Relaxed structures from a DFT study of In on Si's site at the Si core of the 90° Shockley partial in SiC (F-43m)

They can include metastable forms and reference structures, such as a clean host or a free molecule. Learned potentials proposed many of the starting structures, and made any amorphous part.

The defect in the dipole's cell (C288InSi287, charge +1), relaxed in r2SCAN:
576
Lattice="15.0888 -15.1411 0.0158 16.9147 15.1411 -0.0209 0 0 12.3218" pbc="T T T"
C 12.055 -10.42 0.012
Si 13.837 -9.783 0.011
C 8.442 -7.889 0.019
C 13.823 -7.886 0.008
Si 10.241 -7.252 0.007
Si 15.607 -7.257 0.007
C 15.644 -5.365 0.005
C 20.925 -5.373 0.005
Si 22.699 -4.78 0.021
Si 6.601 -4.71 0.014
Si 12.088 -4.729 0.003
Si 17.432 -4.734 0.003
C 22.753 -2.896 0.022
C 27.847 -2.916 0.007
C 6.532 -2.82 0.008
C 12.185 -2.827 0.002
Si 2.883 -2.197 0.01
Si 14.028 -2.209 0.002
C 2.631 -0.308 0.026
C 14.272 -0.315 0.004
Si 0.816 0.321 0.001
Si 11.103 0.509 0
C 16.267 2.211 -0.004
C 27.269 2.155 0.005
Si 18.077 2.844 -0.007
Si 29.045 2.825 -0.006
Si 12.813 2.899 -0.005
C 18.148 4.733 0
C 23.548 4.679 0.029
C 12.848 4.756 0.002
Si 25.351 5.324 0.005
Si 14.624 5.375 -0.001
Si 19.948 5.354 0.004
C 9.34 7.251 -0.004
C 14.631 7.251 0.004
C 19.965 7.251 0.002
Si 11.104 7.859 0.019
Si 16.399 7.887 -0.001
Si 21.755 7.882 0.007
C 11.082 9.719 0.046
C 16.364 9.773 -0.005
C 21.732 9.784 -0.003
Si 12.829 10.357 0.005
Si 18.13 10.408 -0.007
C 18.038 12.298 -0.015
Si 14.473 12.907 -0.018
Si 23.544 2.754 0.065
Si 24.524 -2.321 0.169
C 25.058 -0.499 0.606
C 26.592 -0.494 1.315
In 8.519 0.435 1.42
C 13.056 -12.938 1.546
Si 14.816 -12.297 1.55
C 14.74 -10.408 1.549
C 20.033 -10.363 1.532
Si 16.506 -9.771 1.548
C 11.131 -7.894 1.55
C 16.491 -7.885 1.546
C 21.773 -7.867 1.539
Si 12.929 -7.261 1.549
Si 23.545 -7.283 1.55
Si 18.261 -7.248 1.544
C 12.964 -5.356 1.549
C 18.291 -5.367 1.543
Si 9.361 -4.681 1.519
Si 14.771 -4.735 1.545
Si 20.066 -4.748 1.545
C 20.148 -2.865 1.538
C 14.874 -2.839 1.545
C 9.393 -2.745 1.465
Si 11.289 -2.187 1.52
Si 16.695 -2.207 1.537
C 22.171 -0.38 1.487
C 11.603 -0.288 1.55
C 16.929 -0.319 1.522
Si 18.761 0.313 1.496
Si 30.178 0.31 1.51
Si 13.474 0.35 1.544
C 3.268 2.231 1.532
C 13.622 2.225 1.537
C 18.955 2.2 1.526
C 8.419 2.521 1.504
Si 20.793 2.804 1.532
Si 4.987 2.91 1.519
Si 15.419 2.855 1.537
C 15.486 4.737 1.54
C 20.843 4.708 1.542
C 26.244 4.661 1.54
C 10.228 4.81 1.538
Si 6.693 5.421 1.512
Si 11.988 5.394 1.548
Si 17.272 5.37 1.539
C 17.288 7.259 1.54
Si 13.749 7.878 1.547
Si 19.071 7.89 1.54
C 13.716 9.752 1.548
C 19.044 9.787 1.536
Si 15.465 10.396 1.536
Si 20.825 10.428 1.536
C 15.376 12.281 1.523
Si 17.114 12.929 1.523
C 16.895 14.82 1.516
Si 11.132 -9.812 1.553
Si 7.544 -7.243 1.562
C 23.542 -5.438 1.558
C 7.548 -5.311 1.552
Si 25.292 -4.833 1.625
C 3.838 -2.811 1.557
Si 21.924 -2.269 1.552
Si 26.967 -2.328 1.554
Si 5.629 -2.157 1.569
C 5.381 -0.255 1.587
Si 3.492 0.349 1.554
Si 26.27 2.723 1.552
Si 10.179 2.968 1.556
Si 22.653 5.324 1.568
C 22.665 7.247 1.55
C 11.991 7.251 1.556
C 25.264 -2.992 1.714
C 24.383 2.106 1.656
Si 23.92 0.232 1.868
C 29.282 -0.338 3.009
Si 21.34 0.27 3.016
Si 27.404 0.263 2.962
C 15.719 -12.928 3.087
Si 17.466 -12.284 3.092
C 12.052 -10.428 3.089
C 17.396 -10.401 3.087
Si 13.834 -9.787 3.087
Si 19.148 -9.756 3.083
C 8.441 -7.893 3.099
C 13.823 -7.89 3.086
C 19.131 -7.884 3.083
Si 15.607 -7.258 3.085
Si 20.892 -7.263 3.083
Si 10.237 -7.245 3.088
C 15.644 -5.367 3.083
C 20.901 -5.408 3.085
C 10.255 -5.317 3.08
Si 22.668 -4.839 3.091
Si 6.654 -4.654 3.101
Si 12.075 -4.713 3.087
Si 17.431 -4.735 3.081
C 22.675 -3.015 3.088
C 27.851 -2.902 3.101
C 12.149 -2.802 3.086
C 17.533 -2.847 3.077
C 6.656 -2.682 3.105
Si 2.875 -2.199 3.088
Si 8.615 -2.168 3.094
Si 14.011 -2.201 3.083
Si 19.325 -2.221 3.075
C 2.641 -0.306 3.079
C 14.255 -0.311 3.09
C 19.543 -0.333 3.052
Si 0.83 0.323 3.066
Si 16.093 0.327 3.071
C 11.004 2.236 3.077
C 16.273 2.212 3.072
C 21.655 2.156 3.095
C 27.245 2.16 3.064
C 5.825 2.361 3.078
Si 18.083 2.842 3.069
Si 29.034 2.814 3.06
Si 12.78 2.861 3.088
Si 7.562 3.013 3.053
C 12.842 4.737 3.085
C 18.154 4.735 3.076
C 23.544 4.677 3.129
C 7.565 4.851 3.071
Si 25.352 5.319 3.088
Si 9.338 5.416 3.078
Si 14.616 5.367 3.083
Si 19.954 5.356 3.081
C 14.628 7.246 3.085
C 9.339 7.264 3.083
C 19.975 7.262 3.08
Si 11.108 7.856 3.102
Si 16.397 7.884 3.081
Si 21.77 7.899 3.086
C 11.092 9.705 3.129
C 16.362 9.771 3.076
C 21.763 9.824 3.078
Si 12.829 10.361 3.094
Si 18.127 10.406 3.074
C 18.033 12.296 3.064
Si 14.468 12.916 3.055
C 9.191 -0.403 3.218
Si 10.865 0.35 3.163
Si 6.024 0.517 3.213
Si 23.532 2.754 3.185
Si 24.357 -2.345 3.266
C 23.844 -0.512 3.731
C 22.304 -0.499 4.403
Si 8.125 0.503 4.369
C 26.735 -0.381 4.547
C 13.04 -12.942 4.621
Si 14.809 -12.303 4.626
C 14.735 -10.412 4.628
C 20.025 -10.355 4.635
Si 11.15 -9.79 4.63
Si 16.502 -9.774 4.627
C 11.141 -7.883 4.626
C 16.488 -7.887 4.625
C 21.771 -7.858 4.63
Si 12.934 -7.255 4.625
Si 18.256 -7.251 4.622
Si 23.543 -7.272 4.639
Si 7.542 -7.246 4.641
C 12.97 -5.355 4.62
C 18.286 -5.372 4.622
C 23.544 -5.421 4.645
C 7.549 -5.318 4.64
Si 20.059 -4.76 4.622
Si 9.369 -4.703 4.648
Si 14.773 -4.733 4.621
C 20.134 -2.887 4.618
C 3.812 -2.832 4.625
C 14.879 -2.84 4.615
Si 21.906 -2.325 4.61
Si 26.961 -2.272 4.631
Si 5.581 -2.155 4.633
Si 16.694 -2.205 4.615
C 16.925 -0.317 4.608
Si 3.425 0.338 4.641
Si 18.737 0.318 4.595
Si 30.156 0.307 4.568
C 3.254 2.231 4.623
C 13.638 2.222 4.621
C 18.942 2.206 4.613
C 8.429 2.328 4.572
Si 20.773 2.819 4.619
Si 26.34 2.802 4.637
Si 4.972 2.919 4.627
Si 10.187 2.915 4.614
Si 15.423 2.851 4.617
C 15.491 4.736 4.62
C 20.836 4.718 4.626
C 26.28 4.705 4.623
C 10.21 4.776 4.612
Si 22.646 5.335 4.649
Si 6.687 5.43 4.61
Si 11.981 5.378 4.628
Si 17.274 5.367 4.619
C 11.986 7.24 4.638
C 17.289 7.256 4.619
C 22.662 7.252 4.632
Si 13.747 7.871 4.627
Si 19.07 7.885 4.62
C 13.717 9.743 4.627
C 19.039 9.779 4.614
Si 15.464 10.397 4.615
Si 20.816 10.418 4.616
C 15.373 12.286 4.601
Si 17.114 12.931 4.601
C 16.895 14.823 4.579
Si 25.301 -4.821 4.683
C 25.279 -2.971 4.739
C 9.412 -2.798 4.67
Si 11.298 -2.165 4.661
C 5.183 -0.282 4.674
C 11.637 -0.276 4.712
Si 13.453 0.339 4.658
C 24.557 2.139 4.741
Si 24.99 0.258 4.953
C 7.791 -0.296 6.03
Si 21.512 0.262 6.045
Si 8.317 -2.16 6.12
Si 19.335 -2.216 6.149
C 19.629 -0.334 6.097
C 29.365 -0.341 6.124
Si 27.57 0.261 6.08
C 21.687 2.158 6.136
Si 7.577 2.948 6.119
C 7.571 4.801 6.136
C 18.033 12.297 6.146
Si 14.473 12.907 6.143
C 15.708 -12.928 6.169
Si 17.453 -12.283 6.172
C 12.055 -10.422 6.172
C 17.391 -10.396 6.168
Si 13.836 -9.783 6.17
Si 19.14 -9.734 6.165
C 8.444 -7.892 6.181
C 13.824 -7.887 6.166
C 19.133 -7.862 6.165
Si 10.245 -7.261 6.172
Si 15.607 -7.256 6.165
Si 20.9 -7.239 6.166
C 10.28 -5.355 6.166
C 15.644 -5.364 6.163
C 20.923 -5.369 6.168
Si 22.698 -4.779 6.183
Si 6.6 -4.707 6.176
Si 12.093 -4.729 6.165
Si 17.431 -4.732 6.161
C 22.752 -2.895 6.184
C 27.847 -2.916 6.167
C 6.522 -2.814 6.174
C 12.202 -2.835 6.162
C 17.535 -2.842 6.156
Si 2.876 -2.198 6.172
Si 14.038 -2.202 6.161
C 2.62 -0.31 6.185
C 14.314 -0.318 6.163
Si 0.812 0.321 6.16
Si 16.103 0.324 6.15
Si 6.031 0.364 6.196
C 16.278 2.212 6.156
C 27.269 2.154 6.166
C 5.867 2.26 6.152
C 11.074 2.35 6.156
Si 18.08 2.845 6.153
Si 23.544 2.754 6.225
Si 29.045 2.824 6.154
Si 12.825 2.904 6.16
C 18.152 4.734 6.16
C 23.548 4.678 6.19
C 12.866 4.768 6.165
Si 25.352 5.322 6.167
Si 9.337 5.397 6.151
Si 14.629 5.382 6.162
Si 19.949 5.354 6.165
C 9.337 7.249 6.159
C 14.636 7.257 6.166
C 19.965 7.251 6.163
Si 11.102 7.857 6.18
Si 16.401 7.889 6.16
Si 21.755 7.882 6.169
C 11.081 9.718 6.208
C 16.364 9.775 6.156
C 21.731 9.784 6.16
Si 12.828 10.357 6.166
Si 18.129 10.408 6.154
Si 24.524 -2.321 6.33
Si 10.926 0.503 6.288
C 25.058 -0.499 6.767
Si 8.819 0.509 7.327
C 26.592 -0.494 7.476
C 9.417 -2.747 7.62
C 22.169 -0.379 7.648
C 8.448 2.323 7.635
C 13.053 -12.939 7.708
Si 14.813 -12.298 7.711
C 14.737 -10.408 7.71
C 20.024 -10.358 7.692
Si 11.133 -9.816 7.715
Si 16.502 -9.771 7.708
C 11.134 -7.902 7.712
C 16.489 -7.883 7.706
C 21.77 -7.87 7.7
Si 12.932 -7.265 7.709
Si 23.542 -7.285 7.711
Si 7.546 -7.241 7.722
Si 18.257 -7.245 7.705
C 12.971 -5.362 7.708
C 18.289 -5.363 7.703
C 23.541 -5.44 7.719
C 7.553 -5.306 7.711
Si 9.372 -4.68 7.675
Si 14.774 -4.736 7.705
Si 20.063 -4.743 7.706
C 20.146 -2.861 7.699
C 3.824 -2.818 7.718
C 14.883 -2.841 7.705
Si 21.923 -2.268 7.713
Si 26.967 -2.329 7.715
Si 11.341 -2.162 7.682
Si 16.7 -2.204 7.697
Si 5.605 -2.149 7.731
C 11.769 -0.303 7.733
C 16.945 -0.317 7.683
Si 3.466 0.344 7.723
Si 13.511 0.329 7.705
Si 18.767 0.314 7.657
Si 30.176 0.309 7.671
C 3.253 2.23 7.693
C 13.649 2.22 7.699
C 18.959 2.201 7.687
Si 26.27 2.722 7.713
Si 20.795 2.805 7.693
Si 4.969 2.915 7.677
Si 15.427 2.853 7.698
Si 10.197 2.955 7.682
C 15.494 4.738 7.701
C 20.845 4.709 7.703
C 26.244 4.659 7.701
C 10.217 4.801 7.699
Si 22.654 5.325 7.729
Si 6.687 5.416 7.671
Si 11.987 5.387 7.703
Si 17.275 5.37 7.7
C 11.987 7.247 7.716
C 22.667 7.248 7.711
C 17.29 7.259 7.701
Si 13.747 7.876 7.707
Si 19.071 7.89 7.701
C 13.714 9.75 7.709
C 19.041 9.785 7.697
Si 15.464 10.396 7.697
Si 20.82 10.426 7.698
C 15.373 12.28 7.684
Si 17.111 12.929 7.684
C 16.892 14.82 7.677
Si 25.291 -4.834 7.786
C 5.306 -0.261 7.77
C 24.383 2.105 7.817
C 25.264 -2.993 7.875
Si 23.92 0.232 8.029
C 9.122 -0.282 9.031
Si 27.404 0.262 9.124
C 17.392 -10.4 9.248
Si 19.143 -9.753 9.242
C 13.824 -7.892 9.249
C 19.128 -7.881 9.243
Si 15.607 -7.258 9.247
Si 20.889 -7.26 9.24
Si 10.24 -7.247 9.246
C 15.645 -5.367 9.246
C 20.9 -5.406 9.244
C 10.263 -5.322 9.233
Si 12.085 -4.721 9.244
Si 17.431 -4.733 9.244
C 22.675 -3.014 9.248
C 12.173 -2.818 9.247
C 17.533 -2.845 9.241
Si 14.031 -2.202 9.244
Si 19.325 -2.219 9.238
Si 8.608 -2.114 9.185
C 2.622 -0.308 9.249
C 19.545 -0.331 9.217
C 29.282 -0.338 9.171
Si 0.821 0.322 9.232
Si 16.119 0.325 9.238
Si 21.341 0.271 9.179
Si 10.879 0.351 9.212
C 11.015 2.238 9.216
C 16.283 2.213 9.237
C 27.244 2.16 9.226
C 5.812 2.363 9.222
Si 18.088 2.844 9.232
Si 29.034 2.813 9.222
Si 12.788 2.862 9.227
Si 7.564 2.966 9.174
C 12.844 4.737 9.242
C 18.157 4.736 9.238
C 7.572 4.816 9.202
Si 25.353 5.32 9.248
Si 9.335 5.409 9.232
Si 14.617 5.367 9.239
Si 19.956 5.358 9.243
C 14.627 7.245 9.245
C 9.336 7.258 9.243
C 19.977 7.263 9.241
Si 16.396 7.883 9.24
Si 21.772 7.901 9.247
C 16.36 9.769 9.237
C 21.765 9.827 9.237
Si 18.125 10.405 9.235
C 18.028 12.294 9.226
Si 14.467 12.915 9.217
C 15.714 -12.928 9.25
Si 17.46 -12.283 9.253
C 12.052 -10.429 9.252
Si 13.834 -9.788 9.25
C 8.443 -7.892 9.259
Si 22.667 -4.839 9.252
Si 6.656 -4.645 9.255
C 27.85 -2.903 9.263
C 6.655 -2.671 9.252
Si 2.868 -2.2 9.25
C 14.312 -0.314 9.254
Si 6.009 0.513 9.338
C 21.656 2.158 9.257
Si 23.533 2.755 9.347
C 23.545 4.678 9.29
Si 11.105 7.852 9.261
C 11.091 9.702 9.29
Si 12.827 10.359 9.255
Si 24.357 -2.345 9.427
C 23.844 -0.512 9.892
Si 8.117 0.527 10.332
C 22.304 -0.499 10.565
C 26.735 -0.382 10.708
Si 30.155 0.306 10.732
C 8.421 2.332 10.706
Si 10.166 2.911 10.732
Si 6.689 5.425 10.749
C 16.892 14.822 10.746
C 13.04 -12.942 10.784
Si 14.809 -12.303 10.789
C 14.735 -10.412 10.791
C 20.027 -10.355 10.79
Si 11.15 -9.789 10.792
Si 16.502 -9.774 10.789
C 11.141 -7.881 10.788
C 16.488 -7.887 10.788
C 21.772 -7.862 10.778
Si 12.935 -7.256 10.788
Si 18.257 -7.252 10.784
Si 23.543 -7.274 10.798
Si 7.544 -7.242 10.799
C 12.971 -5.357 10.784
C 18.286 -5.373 10.785
C 23.543 -5.422 10.804
C 7.553 -5.31 10.795
Si 20.059 -4.76 10.783
Si 25.301 -4.822 10.844
Si 9.372 -4.689 10.78
Si 14.775 -4.735 10.785
C 20.134 -2.888 10.781
C 3.816 -2.831 10.784
C 9.424 -2.766 10.769
C 14.882 -2.841 10.785
Si 21.907 -2.325 10.771
Si 26.961 -2.272 10.792
Si 5.588 -2.153 10.786
Si 11.302 -2.194 10.796
Si 16.698 -2.205 10.781
C 5.182 -0.283 10.815
C 11.609 -0.297 10.795
C 16.933 -0.318 10.782
Si 3.424 0.341 10.799
Si 13.488 0.344 10.778
Si 18.742 0.318 10.764
C 3.256 2.232 10.781
C 13.626 2.223 10.778
C 18.944 2.206 10.777
Si 20.775 2.82 10.781
Si 26.34 2.803 10.799
Si 4.975 2.921 10.775
Si 15.425 2.853 10.774
C 15.488 4.736 10.78
C 20.837 4.719 10.788
C 26.28 4.706 10.784
C 10.209 4.768 10.768
Si 22.647 5.337 10.81
Si 11.976 5.375 10.78
Si 17.274 5.367 10.779
C 11.984 7.237 10.798
C 17.288 7.255 10.78
C 22.664 7.255 10.792
Si 13.746 7.869 10.786
Si 19.07 7.886 10.781
C 13.716 9.741 10.788
C 19.039 9.779 10.774
Si 15.463 10.396 10.776
Si 20.818 10.419 10.775
C 15.372 12.285 10.763
Si 17.113 12.93 10.763
C 25.278 -2.972 10.9
C 24.557 2.14 10.902
Si 24.99 0.258 11.114
C 7.873 -0.377 11.929
Si 8.332 -2.182 12.221
Si 21.514 0.261 12.208
Si 27.569 0.261 12.242
C 15.713 -12.928 12.331
Si 17.46 -12.283 12.333
C 17.396 -10.396 12.33
Si 19.147 -9.738 12.325
C 19.136 -7.865 12.325
Si 20.903 -7.244 12.322
C 10.271 -5.338 12.318
C 17.536 -2.844 12.321
Si 19.336 -2.218 12.313
C 19.631 -0.336 12.262
C 29.364 -0.341 12.287
Si 16.093 0.325 12.314
Si 6.06 0.373 12.286
C 21.688 2.158 12.298
C 5.88 2.263 12.299
C 11.009 2.309 12.311
Si 7.579 2.981 12.264
C 7.567 4.828 12.277
Si 9.339 5.401 12.308
